Calculated properties

At the PBEsol level, GeSnSTe (space group P2/m, no. 10) shows a theoretical band gap E_g of 0.00 eV.
At the r²SCAN level, indium gallium zinc oxide (InGaZnO₄) (space group R3m, no. 160) (biaxial ε_∥ = +1.5%, (101̄0) plane) shows a volume of 11.9 Å3/atom.